Simulation summary

[r2SCAN ΔSCF on r2SCAN+rVV10 geometries] clean amorphous InGaZnO4 surface, surface O atom (bonded to 2 Ga, and to B of the adsorbate; 0.3 Å below the adsorbate-free surface's top heavy atom) beside intact adsorbed BF3, coverage 0.86 per nm² (remark: its lab check passed, but had no case like this; one small patch, and a learned potential made the glass): E_B(O 1s) (adsorbate-free surface E_vac = 0, calibrated to one experimental line) = 537.84 eV, ΔBE(O 1s) vs. the substrate peak = 1.80 eV, O 1s CLS in the initial-state approximation, relative to the substrate peak = 0.95 eV, core-hole screening contribution to the O 1s BE shift relative to the substrate signal = 0.85 eV
[rev-vdW-DF2] MoF4 adsorbed on the Si-terminated (10-11) surface of hexagonal MoSi2 (remark: the surface itself rearranges): shortest adsorbate-surface Mo-Mo bond length = 2.40 Å, shortest Mo-Si distance (adsorbate Mo, surface Si) = 2.77 Å, shortest F-Si distance (adsorbate F, surface Si) = 1.74 Å, maximum Mo-F bond length within the adsorbate = 2.26 Å
[ωB97M-V/C-PCM//B3LYP-D4] rupture of the Si–Cl bond in SiCl2(OH)-Cl by hydrolysis in aqueous medium with HF as promoter, 3 further explicit waters, etchant at 1 mol/L, associative path (remark: this method missed its lab check; the change with temperature is unreliable): log10 of the reaction rate per bond in 1/s from the Eyring equation at 80 °C with 1 M etchant = 3.1
[harmonic transition-state theory on optB88-vdW//rev-vdW-DF2] H-transfer step from adsorbed CHCHCCHCHC to the Co(0001) surface, CHCHCCHCHC* → CCHCHCCHC* + H* (remark: the same calculation in rev-vdW-DF2 missed its lab check on barriers): log10 of the forward rate constant in s⁻¹ at 200 °C = 8.5, log10 of the forward rate constant in s⁻¹ at 300 °C = 9.4, log10 of the forward rate constant in s⁻¹ at 400 °C = 9.9, 300 °C reverse rate constant per site at unit coverages, log10(k/s⁻¹) = 8.9
[PBE0-D3(BJ)//ωB97X-D3(BJ)] gas-phase dissociative ionization e⁻ + SiMe(OMe)2 → SiMe(OMe)⁺ + OCH3 + 2 e⁻ (remark: not checked against measurements): thermochemical threshold E_th(0 K) = 11.06 eV
[CCSD(T)//ωB97X-D3(BJ)] dissociative attachment process e + SbF4 → F⁻ + SbF3 in the gas phase (remark: not checked against measurements): thermochemical threshold E_th(0 K) = -1.64 eV
[r2SCAN+rVV10] uncovered monoclinic HfO2 (001), etch step CCl4(g) → CCl3 (near the surface, with no covalent bond to it) + Cl (on 2 Hf), where the CCl3 is held as a cation (CCl4 breaking its C-Cl bond), 1.06 nm² cell (remark: the surface is metastable, as it has a lower form): interatomic Cl-C distance in the activated complex (bond cleaved by the reaction) = 2.72 Å, lower bound on the imaginary frequency of the first-order saddle point = 93 cm^-1
[r²SCAN] TaSi2 (P6_222, no. 180), Ta-site V at a (0001) planar stacking fault (SF), with a shift of 1/6[2-1-10] (remark: not checked against measurements): segregation energy at the site closest to the fault plane (negative = bound) = 0.179 eV, segregation energy at the lowest-energy site near the fault (negative = bound) = 0.031 eV, Δγ per 1% of sites (dilute random solution estimate) = 0.1 mJ/m²
[r²SCAN] low quartz (SiO2), defect pair of a boron atom occupying a silicon lattice site and interstitial sodium, charge 0, atom: Na with 6 O at 2.14 to 2.54 Å and 1 B at 2.64 Å, part of the defect: net Bader charge on Na in the ground state = 0.87 e
[PBE0-D3(BJ)] the gas-phase reaction HfCl3Br → HfCl3 + Br (remark: not checked against measurements): bond-breaking enthalpy at 298 K = 431.2 kJ mol⁻¹, reaction entropy at a temperature of 298 K and a pressure of 1 bar = 133 J/(mol K)
[rev-vdW-DF2 on r2SCAN+rVV10 geometries] one palladium atom on free-standing monolayer 1H-WSe2 with a vacancy of one tungsten and three of its selenium neighbours (cut from the upper face) (remark: not checked against measurements; leaving the opening costs more): top-to-bottom penetration barrier (E_b) from the as-landed adsorbed state = 0.51 eV, out-of-plane diffusion barrier across the sheet from the bottom side, from the landing site = 0.00 eV, permeation barrier across the sheet, referenced to the lowest-energy site = 0.64 eV
[r2SCAN on r2SCAN+rVV10 geometries] a free-standing (101) film of 12 cation layers cut from polar orthorhombic (Pca21) ZrO2, polar axis c, with 3 H2O taken up on each face and 1 × (H⁺ taken off on the positive face and H⁺ added on the negative face) per 37 Å² cell (remark: not checked against measurements; rough, as the bare film leaves this phase): E_ads(H2O) per cell vs. the bare slab (negative = favourable) = -9.230 eV
[PBE0-D3(BJ)/SMD//B3LYP-D4] the aqueous oxidation of the Ge-Si bond of GeH2(OH)-SiH3 (a cluster model of SiGe) by HO2⁻, 3 further explicit waters, etchant at 1 mol/L, multistep oxidation (remark: this method missed its lab check): complexation free energy at 25 °C (reactant complex minus separated reactants) = 6.6 kJ mol⁻¹, Gibbs free energy of the first transition state (Si-O bond formation and H transfer) relative to the separated reactants at 25 °C = 25.8 kJ mol⁻¹, relative Gibbs energy of the intermediate (bond unbroken, 25 °C, separated reactants = 0) = 10.7 kJ mol⁻¹, Gibbs energy of the second transition state relative to the separated reactants (Ge-O forms, Ge-Si breaks and O-O breaks, 25 °C) = 28.7 kJ/mol, relative free energy of the product complex (PC) at 25 °C, with the sum of the isolated reactants set to zero = -437.1 kJ mol⁻¹
[ωB97M-V//ωB97X-D3(BJ)] gaseous Mo(EtCp)(CO)2⁺, singlet, rearranged, cation of: dicarbonyl(ethylcyclopentadienyl)molybdenum (remark: a ground state's spin is unsure): singlet–triplet electronic energy gap (E_T − E_S) = 0.02 eV
[r2SCAN+rVV10] SiH4 on the 2×1 Ge(100) surface, each dimer half SH- and half H-terminated, with the SH ends all on one side of the row, coverage 0.78 per nm², intact: total Bader charge summed over the adsorbate atoms, net of nuclear charge = -0.01 e, vacuum energy level shift on adsorption = -0.02 eV
[r2SCAN+rVV10] zinc blende AlN doped with 4.17% B on the cation sites, stress-free, one quasi-random Al46B2N48 cell (remark: not checked against measurements): relative energy (wurtzite phase = 0) = 46.2 meV per formula unit